First-principles data

Q: What does r2SCAN give for YMg11Pd (C2/m)?
A: The interstitial electron count per f.u. is 4.09.